Formula; Case; Theory; Ionization potential (IP) [eV]
hexagonal GdH3O3; (0001) surface plane, t_film = 9.1 Å; PBE; 5.28